Task: estimate the r²SCAN result for Nb3As in I-4.
Answer: ΔEf -0.49 eV atom⁻¹

Task: estimate the r2SCAN+rVV10 result for Be2Os(CN)6 in P-3m1.
Answer: ΔEf -0.12 eV atom⁻¹